When a neutral missing silicon atom (v_{Si}) in tetragonal Pt₂Si (Pt-rich limit, 24-atom supercell) is calculated with DFT-PBE (remark: doubtful: it includes the strain energy of another functional's geometry), the defect formation energy is 0.2 eV.
When neutral gallium on the aluminum site (Ga_{Al}) (next to 1 N) in monoclinic Ga₃Al₂N₂P₃ (Cm, no. 8) (vs. pure elements, 30 atoms/cell) is calculated with DFT (LDA) (remark: doubtful: it includes the strain energy of another functional's geometry), the defect formation energy is 0.8 eV.